Crystal & Case & Theory & Remark & Intrinsic coercive field from the path's steepest slope (forward) [MV/cm] & Intrinsic coercive field from the path's steepest slope (backward) [MV/cm] \\
\hline
O-deficient orthorhombic Pca2_1 HfO$_2$ with uncompensated vacancies on 1.56% of the O sites & (001) film at -2% biaxial strain, Hf32O63 cell, uniform polarization reversal with the polar and spacer layers swapping roles & r²SCAN+rVV10 & this method missed its lab check; real films switch at far lower fields & 20.6 & 18.9 \\
Ti-alloyed polar Pca2₁ Hf$_{0.5}$Zr$_{0.5}$O$_2$ with Ti on 6.25% of cation sites & (001) film, -3% biaxial strain, Hf$_{15}$Zr$_{15}$Ti$_2$O$_{64}$ SQS cell, homogeneous polarization switching via the tetragonal phase & LDA & the same calculation in r2SCAN+rVV10 missed its lab check; real films switch at far lower fields & 15.8 & 15.7 \\
polar orthorhombic (Pca21) ZrO$_2$ with Sr on 6.25% of the cation sites and compensating vacancies on 3.12% of the O sites & unstressed, one Zr$_{30}$Sr$_2$O$_{62}$ SQS, uniform polarization inversion, SA-type oxygen displacement across the cation planes, Pbcm structure on the path & r2SCAN & the same calculation in r2SCAN+rVV10 missed its lab check; real films switch at far lower fields & 15.7 & 15.7 \\
Pca21-phase HfO$_2$ with yttrium on 6.25% of its cation sites, 1.56% of its O sites vacant to compensate and a further 1.56% vacant without compensation & σ = 0, one Hf$_{30}$Y$_2$O$_{62}$ SQS supercell, coherent polarization reversal with polar/spacer layer exchange & LDA & the same calculation in r2SCAN+rVV10 missed its lab check; real films switch at far lower fields & 13.5 & 9.3 \\
wurtzite AlN alloyed with Gd at 8.33% of the cation sites & (0001) film, -2% biaxial strain, Al$_{44}$Gd$_4$N$_{48}$ SQS cell, homogeneous polarization switching via the h-BN-like structure & LDA & the same calculation in r2SCAN+rVV10 missed its lab check; real films switch at far lower fields & 44.3 & 44.2 \\
wurtzite Al$_{0.83}$Sc$_{0.17}$N alloyed with La at 4.17% of the cation sites & 0 GPa, one Al$_{38}$Sc$_8$La$_2$N$_{48}$ quasirandom supercell, spatially uniform +P to −P switching through P6_3/mmc & r2SCAN & the same calculation in r2SCAN+rVV10 missed its lab check; real films switch at far lower fields & 25.4 & 25.7 \\
polar orthorhombic (space group No. 29) ZrO$_2$ co-substituted with Al (6.25% of cation sites) and Ce (3.12% of cation sites) plus compensating O-site vacancies (1.56% of O sites) & σ = 0, one Zr$_{29}$Al$_2$CeO$_{63}$ SQS supercell, coherent polarization reversal with polar/spacer layer exchange & r²SCAN+rVV10 & this method missed its lab check; real films switch at far lower fields & 6.3 & 5.6 \\
Sn-alloyed polar Pca2₁ ZrO$_2$ with Sn on 18.8% of cation sites & σ = 0, one Zr$_{26}$Sn$_6$O$_{64}$ SQS supercell, coherent polarization reversal with polar/spacer layer exchange & r²SCAN+rVV10 & this method missed its lab check; real films switch at far lower fields & 7.3 & 8.5 \\
orthorhombic Pca2₁ HfO$_2$ with Ce on 12.5% of cation sites, the dopants ordered in consecutive neighbouring cation planes perpendicular to the polar phase's a axis & Hf$_{28}$Ce$_4$O$_{64}$ cell at zero stress, coherent polarization reversal along the Pbcm pathway, O ions moving across the cation planes & r2SCAN & the same calculation in r2SCAN+rVV10 missed its lab check; real films switch at far lower fields & 16.5 & 16.5 \\
wurtzite GaN alloyed with Lu at 8.33% of the cation sites & (0001) film, +1% biaxial strain, Ga$_{44}$Lu$_4$N$_{48}$ SQS cell, homogeneous polarization switching via the h-BN-like structure & r2SCAN & the same calculation in r2SCAN+rVV10 missed its lab check; real films switch at far lower fields & 37.9 & 38.0 \\
polar orthorhombic (Pca21) HfO2 & (111) film at -3% biaxial strain, uniform polarization reversal with oxygen crossing the cation planes, through Pbcm & LDA & the same calculation in r2SCAN+rVV10 missed its lab check; real films switch at far lower fields & 15.8 & 15.9 \\
polar orthorhombic (Pca21) HfO2 with Ce on 12.5% of the cation sites & stress-free, one quasi-random Hf28Ce4O64 cell, uniform polarization reversal through the tetragonal structure & r2SCAN & the same calculation in r2SCAN+rVV10 missed its lab check; real films switch at far lower fields & 14.9 & 14.3 \\
wurtzite Al0.75Sc0.25N with Y on 16.7% of the cation sites & (0001) film at 0% biaxial strain, one quasi-random Al28Sc12Y8N48 cell, uniform polarization reversal through the layered hexagonal structure & LDA & the same calculation in r2SCAN+rVV10 missed its lab check; real films switch at far lower fields & 18.7 & 19.5 \\
polar orthorhombic (space group No. 29) Hf$_{0.5}$Zr$_{0.5}$O$_2$ co-substituted with Y (6.25% of cation sites) and Ti (3.12% of cation sites) plus compensating O-site vacancies (1.56% of O sites) & zero stress, one Zr$_{15}$Hf$_{14}$Y$_2$TiO$_{63}$ SQS supercell, coherent switching path through the t-phase & r2SCAN & the same calculation in r2SCAN+rVV10 missed its lab check; real films switch at far lower fields & 9.8 & 9.8 \\
GaN (wurtzite), Ca content 12.5% and Hf content 12.5% of cation sites & 0 GPa, one Ga$_{36}$Ca$_6$Hf$_6$N$_{48}$ quasirandom supercell, spatially uniform +P to −P switching through P6_3/mmc & r2SCAN & the same calculation in r2SCAN+rVV10 missed its lab check; real films switch at far lower fields & 25.2 & 25.3 \\
GaN (wurtzite), Ca content 16.7% and Ti content 16.7% of cation sites & 0 GPa, one Ga$_{32}$Ca$_8$Ti$_8$N$_{48}$ quasirandom supercell, spatially uniform +P to −P switching through P6_3/mmc & r2SCAN & the same calculation in r2SCAN+rVV10 missed its lab check; real films switch at far lower fields & 28.1 & 28.0 \\